With r²SCAN+rVV10 on r²SCAN geometries, we obtain for one impact of a neutral 15 eV Ar atom on pristine Si(100) in the p(2×2) asymmetric-dimer structure (incident along the normal, on a line that passes 1.79 Å from Si at the top and 0.84 Å from Si 1.4 Å below the top, slab at 0 K) (remark: not checked against measurements; one trajectory, not a mean; too near zero to tell its sign) a lasting energy change (of the relaxed slab and whatever left it, at rest, over the untouched slab and the free projectile) of -0.01 eV.